Computed values

With r²SCAN ΔSCF on r²SCAN+rVV10 geometries, we obtain for a surface Ti atom (bonded to 3 O and 3 N, and to C of the adsorbate; 0.9 Å below the adsorbate-free surface's top heavy atom) beside intact adsorbed CF2 on TiN(111) with a mixed O/OH termination (O:OH = 2:1) filling all sites of the next N layer (adsorption density 1.08 nm⁻²) (remark: its lab check passed, but had no case like this; an idealized termination; its calibration, in a metal, may not carry over; at best metastable, as a reacted form is lower) a core-level Ti 2p3/2 binding energy (from the Fermi level, calibrated to one measured line) of 454.96 eV.
With PBEsol ΔSCF on r²SCAN+rVV10 geometries, we obtain for a surface Ti atom (bonded to 8 Si, and to F of the adsorbate; 0.1 Å above the adsorbate-free surface's top heavy atom) beside reacted SiMe3F (split into C3H9Si (on Si and Ti) and F (on Ti)) on clean C54-TiSi2(001) slab (adsorption density 0.64 nm⁻²) (remark: its lab check passed, but had no case like this; the thin slab distorts; the surface is metastable, as it has a lower form; its calibration, in a metal, may not carry over; other products may be lower) a core-level Ti 2p3/2 binding energy (from the Fermi level, calibrated to one measured line) of 454.44 eV.